First-principles data

VSnSe4, sheet, +1% uniaxial strain in its plane, at right angles to a shortest lattice vector, other dimensions held / PBEsol / mean distance to the nearest neighbour: 2.527 Å / height between the outermost atoms: 3.101 Å / shortest distance from Se to its first shell of neighbours: 2.478 Å / longest distance from Se to its first shell of neighbours: 2.732 Å
ZrWO5 (I4mm, No. 107), cell parameters taken from TiWO5 / LDA / mean distance to the nearest neighbour: 1.804 Å / mean distance from the Zr site to its 5 nearest neighbours: 1.920 Å
ordered Mg0.25Zn0.75O (P3m1, No. 156), ε_biax = +2% in the (0001) plane, all other strains zero / PBEsol / mean distance to the nearest neighbour: 2.001 Å / shortest distance from Mg to its first shell of neighbours: 1.993 Å / longest distance from Mg to its first shell of neighbours: 2.011 Å
NaTaS3 (R3m, No. 160), under 2 GPa pressure / r2SCAN (remark: doubtful) / mean distance to the nearest neighbour: 2.428 Å
Sr2TiRuO6 (P4/mmm, No. 123), ε_biax = +2.4% in the (100) plane, all other strains zero / r2SCAN / mean distance to the nearest neighbour: 2.142 Å / shortest distance from Ru to its first shell of neighbours: 1.961 Å / longest distance from Ru to its first shell of neighbours: 2.042 Å
wurtzite beryllium telluride, ε_biax = -3.6% in the (0001) plane, all other strains zero / PBE / mean distance to the nearest neighbour: 2.385 Å / shortest distance from Te to its first shell of neighbours: 2.385 Å / longest distance from Te to its first shell of neighbours: 2.429 Å
SrAl2TiO6 (P4/mmm, No. 123), cell parameters taken from SrAl2HfO6 / PBEsol / mean distance to the nearest neighbour: 1.968 Å / mean distance from the Ti site to its 12 nearest neighbours: 2.480 Å
VSiC2 (P3m1, No. 156), cell parameters taken from NbSiC2 / r2SCAN / mean distance to the nearest neighbour: 1.977 Å / mean distance from the V site to its 4 nearest neighbours: 2.022 Å
chromium trichloride, 2D sheet / PBE / mean distance to the nearest neighbour: 2.359 Å / height between the outermost atoms: 2.671 Å / lattice constant a: 6.061 Å / mean distance from the Cl site to its 2 nearest neighbours: 2.359 Å
Sc2TaBiN4 (P-6m2, No. 187), +3% [1-100] uniaxial strain, lateral dimensions fixed / PBE / mean distance to the nearest neighbour: 2.270 Å / shortest distance from Ta to its first shell of neighbours: 2.253 Å / longest distance from Ta to its first shell of neighbours: 2.311 Å
InBBi2 (R3m, No. 160), cell parameters taken from InBSb2 / PBEsol / mean distance to the nearest neighbour: 2.440 Å / mean distance from the Bi site to its first shell of neighbours: 2.397 Å
LiScN2Br2 (P2_1/c, No. 14), cell parameters taken from LiScN2Cl2 / PBEsol / mean distance to the nearest neighbour: 1.909 Å / mean distance from the Br site to its 3 nearest neighbours: 2.520 Å
Sc3In2N5 (R-3m), +2% uniaxial strain along [0001], other dimensions held / PBEsol / mean distance to the nearest neighbour: 2.277 Å / shortest distance from In to its first shell of neighbours: 2.322 Å / longest distance from In to its first shell of neighbours: 2.325 Å
SnGeRhVTe6, sheet, +1.2% biaxial strain in its plane / PBE / mean distance to the nearest neighbour: 2.677 Å / height between the outermost atoms: 3.326 Å / shortest distance from Te to its first shell of neighbours: 2.650 Å / longest distance from Te to its first shell of neighbours: 2.833 Å
CsP4F13 (I-4), on the lattice of CsAs4F13 / PBEsol / mean distance to the nearest neighbour: 1.735 Å / mean distance from the P site to its 3 nearest neighbours: 1.610 Å
Si8C3Ge5 (Cm, No. 8), ε_biax = +2.4% in the (001) plane, all other strains zero / PBEsol / mean distance to the nearest neighbour: 2.142 Å / shortest distance from C to its first shell of neighbours: 1.895 Å / longest distance from C to its first shell of neighbours: 2.112 Å